DFT results

Q: What does PBEsol give for the (001) surface of RhNi2Al3 (C2/m) (18.7 Å film)?
A: The DOS near EF (about ±0.2 eV) is 0.477 states/eV per atom.

Task: estimate the PBEsol result for a (001) surface slab of Cu (about 11 Å thick, with gold in place of the outermost copper).
Answer: DOS near EF (about ±0.2 eV) 0.297 states/eV per atom

Task: estimate the PBE result for a (001) surface slab of TaC (about 11 Å thick, with zirconium in place of the outermost tantalum).
Answer: DOS near EF (about ±0.2 eV) 0.332 states/eV per atom

Q: What does PBE give for the (001) surface of Ta2TiGe2Si4 (C222) (13.4 Å film)?
A: The DOS near EF (about ±0.2 eV) is 0.588 states/eV per atom.

Task: estimate the AM05 result for the NiPdSi2 (010) surface (No. 26) (film 11.9 angstroms in thickness).
Answer: DOS near EF (about ±0.2 eV) 0.462 states/eV per atom

Task: estimate the PBE result for the rutile VO2 (100) surface (film 4.6 angstroms in thickness).
Answer: DOS near EF (about ±0.2 eV) 0.417 states/eV per atom, spin polarisation near the Fermi level 99.62 % and maximum atom-resolved spin moment 0.785 μ_B

Q: What does PBE give for hcp Ni?
A: The DOS near EF (about ±0.2 eV) is 2.056 states/eV per atom, the ⟨vF⟩ is 1.946 10⁵ m/s, the spin polarisation near the Fermi level is -83.31 % and the maximum atom-resolved spin moment is 0.692 μ_B.
In experiments on Ni (fcc, Fm-3m), the ordered moment is 0.6 μB (for Ni, 0 K, neutron diffraction).

Task: estimate the PBEsol result for the (11-20) surface of TiNb4AlC2 (P-6m2) (7.7 Å film).
Answer: DOS near EF (about ±0.2 eV) 0.771 states/eV per atom

Task: estimate the PBE result for the CuYAs2 (100) surface (No. 129) (film 5.8 angstroms in thickness) (remark: doubtful).
Answer: DOS near EF (about ±0.2 eV) 0.440 states/eV per atom

Q: What does PBEsol give for the MoWNb (010) surface (No. 42) (film 9.1 angstroms in thickness)?
A: The DOS near EF (about ±0.2 eV) is 0.860 states/eV per atom.

Q: What does PBEsol give for the FeCo (010) surface (No. 11) (film 16.0 angstroms in thickness)?
A: The DOS near EF (about ±0.2 eV) is 0.921 states/eV per atom, the spin polarisation near the Fermi level is -67.98 % and the maximum atom-resolved spin moment is 2.858 μ_B.

Q: What does r²SCAN give for the face-centered cubic Zr (111) surface (film 5.1 angstroms in thickness)?
A: The DOS near EF (about ±0.2 eV) is 1.833 states/eV per atom.

Q: What does RPBE give for the orthorhombic NiSi (100) surface (No. 62) (film 10.2 angstroms in thickness)?
A: The DOS near EF (about ±0.2 eV) is 0.395 states/eV per atom.

Task: estimate the PBE result for a (10-10) surface slab of TaN (about 8 Å thick, with vanadium in place of the outermost tantalum).
Answer: DOS near EF (about ±0.2 eV) 0.467 states/eV per atom, spin polarisation near the Fermi level 18.23 % and maximum atom-resolved spin moment 1.187 μ_B

Q: What does PBE give for the NiPtTe2 (11-20) surface (No. 160) (film 7.8 angstroms in thickness)?
A: The DOS near EF (about ±0.2 eV) is 0.647 states/eV per atom.

Task: estimate the PBE result for SrFe2As2 (I4/mmm) (remark: doubtful).
Answer: DOS near EF (about ±0.2 eV) 0.664 states/eV per atom

Task: estimate the PBEsol result for the PdTiGe (10-10) surface (No. 189) (film 3.8 angstroms in thickness).
Answer: DOS near EF (about ±0.2 eV) 1.285 states/eV per atom

Task: estimate the r²SCAN result for CrB-type CaSi.
Answer: DOS near EF (about ±0.2 eV) 0.381 states/eV per atom and ⟨vF⟩ 3.947 10⁵ m/s

Task: estimate the PBE result for the FeCrTe2 (010) surface (No. 44) (film 5.7 angstroms in thickness).
Answer: DOS near EF (about ±0.2 eV) 0.675 states/eV per atom, spin polarisation near the Fermi level 10.78 % and maximum atom-resolved spin moment 3.460 μ_B

Task: estimate the PBE result for the rhombohedral Sb (11-20) surface (film 13.1 angstroms in thickness) (remark: doubtful).
Answer: DOS near EF (about ±0.2 eV) 0.235 states/eV per atom

Task: estimate the PBE+D3 result for CuSe (No. 129).
Answer: DOS near EF (about ±0.2 eV) 0.682 states/eV per atom and ⟨vF⟩ 4.739 10⁵ m/s

Task: estimate the PBEsol result for the Nb (110) surface (film 4.6 angstroms in thickness).
Answer: DOS near EF (about ±0.2 eV) 1.361 states/eV per atom

Task: estimate the r²SCAN result for the (100) surface of In3P2As (I4/mmm) (5.9 Å film).
Answer: DOS near EF (about ±0.2 eV) 0.708 states/eV per atom

Task: estimate the r²SCAN result for the (100) surface of NiCu6 (C2/m) (12.4 Å film).
Answer: DOS near EF (about ±0.2 eV) 0.412 states/eV per atom